{"compound": "hafnium/indium arsenide (001) stack", "method": "r2SCAN with HSE06 band edges", "remark": "this method failed a lab check: a barrier's change between two contacts on one III–V crystal; this method failed a lab check: a barrier's change between two nitrides or other such compounds on Si or Ge", "electron injection barrier [eV]": -0.452, "hole injection barrier [eV]": 0.701}